First-principles data

## GaOCl (space group P21/m)
PET-OMat-S+D3(BJ) (machine-learned potential) results
min. optical phonon freq. at Γ (imag. as negative): 54.69 cm-1

## 1T-hafnium disulfide
rev-vdW-DF2 results
V/N: 22.1 A^3/atom